{"formula": "4H-carborundum", "case": "complex of P substituting for Si and a native C interstitial, 4H polytype, charge +1, spin 1, on the hexagonal site of Si, about Cs symmetry, nucleus: C with 1 C at 1.36 Å, 1 P at 1.70 Å and 1 Si at 1.82 Å, part of the defect, 1.36 Å from the atom with the most spin", "xc": "r2SCAN on HSE06 geometries", "remark": "in a test radical the isotropic part was over 25% off the all-electron value", "carbon-13 contact hyperfine coupling [MHz]": 44.1, "dipolar part of the ¹³C hyperfine interaction, (A∥ − A_iso)/2 [MHz]": 25.8}